Computed values

formula & symmetry & system & theory & remark & result \\
\hline
a free-standing (0001) film of 4 cation layers cut from wurtzite (P63mc) GaN & - & 2×2 cell, with 3 × (OH⁻ added on the positive face and H⁺ added on the negative face) per 35 Å² cell & r2SCAN+rVV10 & not checked against measurements & mean bond length in cation layer 1 (counted from the polarization's positive face) 2.003 Å; mean bond length in cation layer 2 (counted from the polarization's positive face) 1.939 Å; mean bond length in cation layer 3 (counted from the polarization's positive face) 1.950 Å; mean bond length in cation layer 4 (counted from the polarization's positive face) 1.937 Å \\
clean Si(001)-(2×1) with one C substituted at the closest like top-layer site that is not bonded to the reaction site & - & reaction Si2H6(g) → Si2H5* + H* (dissociative adsorption) at the two atoms of one dimer (bare Si and bare Si), 2.36 nm² cell & r2SCAN+rVV10 & not checked against measurements & adsorption energy before reaction (negative if bound) -0.61 eV; reaction energy (from the separated reactants to the product) -2.49 eV \\
gas-phase dissociation InMe2(OPh)⁺ → InMe2 + OPh⁺ & - & - & ωB97M-V//ωB97X-D3(BJ) & not checked against measurements & dissociation energy at 0 K 4.33 eV \\
surface reaction HCHO_ads → CH2_ads + O_ads on single-crystal Ni(111) & - & - & harmonic transition-state theory on RPBE//rev-vdW-DF2 & - & log10 of the forward rate constant in s⁻¹ (200 °C) 3.6; log10 of the forward rate constant in s⁻¹ (300 °C) 5.2; log10 of the forward rate constant in s⁻¹ (400 °C) 6.4; log10 of the backward rate constant in s⁻¹ (300 °C, per site at unit coverages) 1.1; log10 of the reaction probability per collision from the gas (300 °C) -10.4 \\
Mo1 P1 & P-6m2 & isolated 0.84 nm thick (10-10) slab, 6 atomic layers, unlike faces with the top one P-terminated, with 9.7 H atoms/nm² adsorbed in an ordered layer on the top face & DFT-r2SCAN & - & height of H above the film's highest atom 1.41 Å; shortest distance from adsorbed H to P 1.41 Å \\
Si2 Ti1 & Fddd & isolated 1.07 nm thick (001) slab, with a the shortest axis and c the longest, 5 atomic layers, with 5.1 H atoms/nm² adsorbed in an ordered layer on the top face & PBEsol on rescaled r2SCAN geometries & this method missed its lab check on elements' work functions & work function (mean of the top and bottom faces) 3.88 eV \\
zircon (ZrSiO4) & - & titanium-on-zirconium substitution (Ti_Zr) & DD-RSH-CAM & this charge state isn't settled & distance from the Ti atom to its nearest neighbour, O (charge -2) 2.14 Å; displacement of the Ti atom from the lattice site (charge -2) 0.15 Å \\
Cu4 Si4 Y3 & Immm & r2SCAN structure, axes a < b < c & PBEsol + Boltzmann transport with a constant mean free path & the same calculation in r2SCAN missed its lab check; so anisotropic that a polycrystal's value can lie far from the mean & apparent carrier density from the size of the mean Hall coefficient at 295 K 0.796 ×10²² cm⁻³; Hall mobility at 295 K per nm of mean free path 2.70 cm²/(V s) \\
RhCl(PF3) + CH3CH2I → Rh(C2H5)ClI(PF3) (gas phase, oxidative addition) & - & - & ωB97M-V//ωB97X-D3(BJ) & - & Eckart tunneling factor at the highest transition state (100 °C, singlet path) 1; Eckart tunneling factor at the highest transition state (200 °C, singlet path) 1; Eckart tunneling factor at the highest transition state (300 °C, singlet path) 1; Eckart tunneling factor at the highest transition state (400 °C, singlet path) 1 \\
amorphous InGaZnO4 & - & In atom (with a share of the trapped electrons; neighbours O at 2.11, 2.15, 2.18, 2.35 and 2.38 Å; nearest metal Zn at 2.71 Å; 1.97 Å from the defect) at an O vacancy (charge 0; the missing O was bonded to 3 In and 1 Zn; nearest metals Zn at 1.6 Å, In at 2.0 Å, In at 2.3 Å, In at 2.5 Å and Zn at 3.0 Å) & HSE06 ΔSCF on r2SCAN geometries & not checked against measurements; a learned potential made the glass & core-level In 3d binding-energy shift (relative to its element's mean in the defect-free film) -0.52 eV \\
single Cu adatom on Mo(1 ML, pseudomorphic)/W(110) & - & - & DFT-PBEsol & the same calculation in r2SCAN+rVV10 missed its lab check on metal adatoms; the added element's arrangement is assumed & adsorption energy from the free atom (negative if bound) -3.707 eV \\
Hf1 Si1 & Pnma & (1 0 0) surface, outer planes as cut: Si/Si/Hf/Hf at depths of 0.0/0.6/1.5/2.5 Å, axes: 6.9 × 3.8 × 5.2 Å & RPBE//rev-vdW-DF2 & not checked against measurements & surface energy (at mid-range chemical potentials) 1.83 J/m² \\
gas-phase dissociation MoO2(NEtMe)⁻ → MoO(NEtMe)⁻ + O & - & - & ωB97M-V//ωB97X-D3(BJ) & not checked against measurements & dissociation energy at 0 K 7.27 eV \\
gaseous NiCl2(NHMe2) & - & name: dichloro(dimethylamine)nickel & ωB97X-D3(BJ) & - & Hirshfeld charge on the Ni atom 0.33 e; Hirshfeld charge on each Cl atom -0.31 e; Hirshfeld charge on the dimethylamine ligand 0.30 e; Hirshfeld spin population on the Ni atom 1.67; Hirshfeld spin population on each Cl atom 0.11; Hirshfeld spin population on the dimethylamine ligand 0.1 \\
(100)-(2×1) Si0.5Ge0.5 with one F on each dimer atom & - & etch step F2(g) → F (on a further Si) + F (on its neighbour Ge and a further Si), with the surface's Ge-Si parted (the first reaction of F2 near the Ge-Ge back bond of (*Ge)GeF3; once the site has reacted with 2 F2), 1.22 nm² cell & transition-state theory on RPBE//r2SCAN+rVV10 & r2SCAN+rVV10 missed its lab check on barriers; another bond may react more easily; one random arrangement of the alloy; the saddle may be that of another motion & log10 of the rate of crossing the barrier in s⁻¹ (from the gas at 1 Torr, per free site, 25 °C) -2.3; log10 of the rate of crossing the barrier in s⁻¹ (from the gas at 1 Torr, per free site, 250 °C) 0.1; log10 of the rate of crossing the barrier in s⁻¹ (from the gas at 1 Torr, per free site, 600 °C) 1.5 \\
He/1H-TaS2 (one He atom, pristine free-standing monolayer) & - & - & optB86b-vdW on rev-vdW-DF2 geometries & r2SCAN+rVV10 missed its lab check on the few such cases measured & adsorption energy (in its physisorption well, negative if bound) -0.033 eV; energy relative to the free gas (in its well within the opening) 2.41 eV \\
initially bare Ge(100), with buckled dimers (p(2×2)), after adsorbing 3.1 Cl per nm² & - & reaction 1/2 Cl2(g) → Cl(surface), 1.28 nm² cell & RPBE//r2SCAN+rVV10 & r2SCAN+rVV10 missed its lab check on metals & mean reaction energy (from zero up to this coverage) -1.80 eV; mean reaction energy (from 1.6 per nm² up to this coverage) -1.78 eV \\
gas-phase reaction AlF(OH)2 → Al(OH)2 + F & - & - & PBE0-D3(BJ) & not checked against measurements & bond dissociation enthalpy at 298 K 627.9 kJ/mol; reaction entropy at 298 K and 1 bar 133 J/(mol K) \\
superlattice built from repeated rutile TiO2/SnO2 (001) bilayers & - & 2 and 1 cation planes in turn, stress-free, space group P21/c, the ideal rutile cell's axes a ≤ b, single domain at 0 K and fixed strain & r2SCAN+rVV10 with PBEsol's Born charges and ε∞ & this method missed its lab check; the rutile cell can't hold a distortion that may lower it; undoped rutile TiO2 comes out much too soft & permittivity between fields of ±1 MV/cm (normal to the layers) 46.5; polarization induced by 1 MV/cm (normal to the layers) 4.03 μC/cm²; energy density stored at 1 MV/cm (normal to the layers) 2.01 J/cm³ \\
gas-phase dissociative electron attachment e⁻ + HNEtMe → NEtMe + H⁻ & - & parent molecule: ethylmethylamine & r2SCAN-D4//ωB97X-D3(BJ) & not checked against measurements & thermochemical threshold energy at 0 K 3.01 eV \\
lone Cu ad-atom on Ru(0001) & - & unreacted with the surface & DFT-PBEsol & the same calculation in r2SCAN+rVV10 missed its lab check & binding energy against the free atom (positive if bound) 3.62 eV \\
SiCl2I2* → SiClI2* + Cl* on the Si-terminated Mo3Si(110) surface & - & - & harmonic transition-state theory on RPBE//rev-vdW-DF2 & the barrier may be too low, as DFT didn't follow the whole path & log10 of the forward rate constant in s⁻¹ (200 °C) 7.9; log10 of the forward rate constant in s⁻¹ (300 °C) 8.7; log10 of the forward rate constant in s⁻¹ (400 °C) 9.2; log10 of the backward rate constant in s⁻¹ (300 °C, per site at unit coverages) 4.0; log10 of the reaction probability per collision from the gas (300 °C) -3.9 \\
Cd2 Pd1 Sr1 & Cmcm & r2SCAN structure, axes a < c < b & DFT-r2SCAN & - & product ρλ of resistivity and mean free path (constant mean free path, along a) 14.3 ×10⁻¹⁶ Ω m²; product ρλ of resistivity and mean free path (constant mean free path, along b) 25.2 ×10⁻¹⁶ Ω m²; product ρλ of resistivity and mean free path (constant mean free path, along c) 12.0 ×10⁻¹⁶ Ω m²; product ρλ of resistivity and mean free path (constant mean free path, from the conductivity's mean over directions) 15.5 ×10⁻¹⁶ Ω m² \\
bixbyite In2O3 & - & hafnium-on-indium substitution (Hf_In), charge +1, on the In site with 6 O at 2.13 to 2.23 Å, atom: In with 6 O at 2.17 to 2.24 Å, 3.4 Å from the defect & r2SCAN ΔSCF & such values missed their lab check, which had only other elements & core-level In 3d binding-energy shift (relative to the same site in the perfect crystal) 0.45 eV; core-level In 3d binding-energy shift (relative to the mean over In's sites in the perfect crystal) 0.41 eV; initial-state part of the In 3d shift (relative to the same site in the perfect crystal) 0.45 eV; final-state (screening) part of the In 3d shift (relative to the same site in the perfect crystal) 0.00 eV \\